Formula; Case; Method; Remark; Gibbs energy rise at 25 °C (between the two points that set ωB97M-V's barrier) [kJ/mol]
Si(GeH3)(OH)2–GeH3 + H2O (aqueous Si–Ge cleavage, SiGe cluster model); 6 additional explicit water molecules, pure water, associative mechanism; B3LYP-D4/C-PCM; "this method missed its lab check; ωB97M-V's barriers for Ge and SiGe are far above those from measured etch rates"; 78.1
the aqueous cleavage of the Ge-Si bond of GeH(OH)2-SiH3 (a cluster model of SiGe) by HF2⁻ with NH4⁺; 3 further explicit waters, etchant at 1 mol/L, its parts already together, associative path; B3LYP-D4/C-PCM; "this method missed its lab check; ωB97M-V's barriers for Ge and SiGe are far above those from measured etch rates"; 166.2
breaking of the Ge–H bond in GeH3-H by aqueous NH2O⁻; direct mechanism with no adduct intermediate, 3 additional explicit waters, etchant concentration 1 mol/L; B3LYP-D4/C-PCM; "this method missed its lab check; a lower path may exist; ωB97M-V's barriers for Ge and SiGe are far above those from measured etch rates"; 127.3
breaking of the Hf-O bond in a cluster model of HfO2, Hf(OH)3-OHf(OH)3, on reaction with F⁻ in the aqueous phase; with 3 extra explicit water molecules and 1 M etchant, route where the new group first attaches to the metal; B3LYP-D4/C-PCM; "this method missed its lab check; the metal has fewer neighbors than in many solids, so may react far more easily than its film; the metal may hold too few waters; ωB97M-V's barriers on metals are below measured ones; forms with a further bridge, which can be much lower, were left out"; 49.8
aqueous cleavage of the Si-Si bond of SiH(OH)-Si on an edge of a ten-atom silicon cage capped with H, as on a (100) face (a cluster model of silicon), by water (helped by NH3); direct mechanism with no adduct intermediate, 3 additional explicit waters, etchant concentration 1 mol/L; B3LYP-D4/C-PCM; this method missed its lab check; 67.3
the aqueous cleavage of the Si-Si bond of SiF3-Si(GeH3)3 (a cluster model of SiGe) by OH⁻; 3 further explicit waters, etchant at 1 mol/L, associative path; B3LYP-D4/C-PCM; this method missed its lab check; 74.0
aqueous cleavage of the Si-O bond of SiF3-OAl(OH)3⁻ (a cluster model of a silicate of Al) by F⁻; 3 additional explicit H₂O, etchant at 1 mol L⁻¹, associative reaction path; B3LYP-D4/C-PCM; "this method missed its lab check; continuum solvation is poor at so high a charge; the metal has fewer neighbors than in many solids, so may react far more easily than its film; the metal may hold too few waters; forms with a further bridge, which can be much lower, were left out"; 56.5
the aqueous cleavage of the Si-N bond of Si(OH)3-NH2 (a cluster model of silicon nitride) by HF; 4 further explicit waters, etchant at 1 mol/L, associative path; B3LYP-D4/C-PCM; "this method missed its lab check; ωB97M-V's Si-N barriers are far below those from measured etch rates"; 10.0
the aqueous cleavage of the Si-N bond of Si(NH2)F2-NHSiH3 (a cluster model of silicon nitride) by H3PO4 with H3O⁺; 3 further explicit waters, etchant at 1 mol/L, its parts already together, associative path; B3LYP-D4/C-PCM; "this method missed its lab check; probably overstates the barrier, as another protonated group would leave first; ωB97M-V's Si-N barriers are far below those from measured etch rates"; 51.5
aqueous HF etching of the Si–O bond in Si(C(CH3)3)(OH)2-OSiH3, a cluster model of a low-κ film or silane monolayer; 3 additional explicit H₂O, etchant at 1 mol L⁻¹, associative reaction path; B3LYP-D4/C-PCM; this method missed its lab check; 87.4
Si-O scission by HF2⁻(aq) in Si(C2H5)(CH3)2-OSiH3 (silylated oxide/low-k cluster model); 3 additional explicit H₂O, etchant at 1 mol L⁻¹, associative reaction path; B3LYP-D4/C-PCM; this method missed its lab check; 100.7
In(OH)2(H2O)–PH2 + H2O (aqueous In–P cleavage, InP cluster model); pure-water hydrolysis, 6 explicit water molecules added; B3LYP-D4/C-PCM; "this method missed its lab check; the metal has fewer neighbors than in many solids, so may react far more easily than its film; the metal may hold too few waters; ωB97M-V's barriers on metals are below measured ones"; 78.6
breaking of the Si-O bond in a cluster model of SiO2, Si(OH)2F-OSi(OH)3, on reaction with F⁻ in the aqueous phase; 4 additional explicit H₂O, etchant at 1 mol L⁻¹, associative reaction path; B3LYP-D4/C-PCM; this method missed its lab check; 56.1
wet-etch step in which aqueous OH⁻ breaks the Si-O bond of the SiO2 cluster model Si(OSiH3)(OH)2-OSiH3; A-type (associative) path, +1 explicit H2O, 1 M etchant; B3LYP-D4/C-PCM; "this method missed its lab check; with so few waters the barrier may be far off"; 66.9
Si–O bond cleavage in the silicon oxynitride cluster model Si(OH)3-OSi(NH2)3 by HF together with H3O⁺ in aqueous solution; 1 M pre-complexed etchant, +3 explicit H2O, associative route; B3LYP-D4/C-PCM; this method missed its lab check; 45.2
aqueous Zn(OH)(H2O)2-TeH + HCl reaction (Zn–Te cleavage, ZnTe cluster model); 3 extra explicit H2O, [preassociated etchant] = 1 M, via initial coordination of the entering group to the metal; B3LYP-D4/C-PCM; "this method missed its lab check; the metal has fewer neighbors than in many solids, so may react far more easily than its film; the metal may hold too few waters; ωB97M-V's barriers on metals are below measured ones"; 55.1
the aqueous cleavage of the B-N bond of B(NH2)2-NHB(NH2)2 (a cluster model of boron nitride) by HF with H3O⁺; 3 further explicit waters, etchant at 1 mol/L, its parts already together, associative path; B3LYP-D4/C-PCM; "this method missed its lab check; probably overstates the barrier, as another protonated group would leave first"; 78.2
aqueous cleavage of the Si-O bond of Si-OH at a corner of the cube Si8O12, whose other corners bear H (a cluster model of SiO2) by HF; 3 additional explicit H₂O, etchant at 1 mol L⁻¹, associative reaction path; B3LYP-D4/C-PCM; this method missed its lab check; 67.4
wet-etch step in which aqueous OH⁻ breaks the Zn-Te bond of the ZnTe cluster model Zn(OH)(H2O)2-TeH; extra explicit H2O: 3, etchant: 1 mol/L, reaction type: hydrolysis; B3LYP-D4/C-PCM; "this method missed its lab check; the metal has fewer neighbors than in many solids, so may react far more easily than its film; the metal may hold too few waters; ωB97M-V's barriers on metals are below measured ones"; 47.3
the aqueous oxidation of the Si-Ge bond of Si(OH)2F-GeH3 (a cluster model of SiGe) by HO2⁻; 3 further explicit waters, etchant at 1 mol/L, multistep oxidation; B3LYP-D4/C-PCM; "this method missed its lab check; the vibrations don't confirm a saddle; ωB97M-V's barriers for Ge and SiGe are far above those from measured etch rates"; 36.4
the aqueous cleavage of the Si-N bond of Si(NH2)(OH)2-NHSiH3 (a cluster model of silicon nitride) by HF with HCl; 3 further explicit waters, etchant at 1 mol/L, its parts already together, associative path; B3LYP-D4/C-PCM; "this method missed its lab check; probably overstates the barrier, as another protonated group would leave first; rough, as its top isn't a saddle; ωB97M-V's Si-N barriers are far below those from measured etch rates"; 12.4
aqueous In(NH2)2(NH3)-NHIn(NH2)2(NH3) + HCl reaction (In–N cleavage, InN cluster model); 3 extra explicit H2O, [preassociated etchant] = 1 M, via initial coordination of the entering group to the metal; B3LYP-D4/C-PCM; "this method missed its lab check; the metal has fewer neighbors than in many solids, so may react far more easily than its film; the metal may hold too few waters; ωB97M-V's barriers on metals are below measured ones; forms with a further bridge, which can be much lower, were left out"; 69.6
aqueous cleavage of the Si-Ge bond of SiH-Ge at a corner of a ten-atom cage cut from silicon and capped with H, as on a (111) face, with Si elsewhere (a cluster model of SiGe) by F⁻; 3 additional explicit H₂O, etchant at 1 mol L⁻¹, associative reaction path; B3LYP-D4/C-PCM; "this method missed its lab check; ωB97M-V's barriers for Ge and SiGe are far above those from measured etch rates"; 115.8
Si nitride Si-N scission by HF (Si(NH2)3-NH2 cluster, aqueous phase); 4 additional explicit H₂O, etchant at 1 mol L⁻¹, associative reaction path; B3LYP-D4/C-PCM; "this method missed its lab check; ωB97M-V's Si-N barriers are far below those from measured etch rates"; 14.0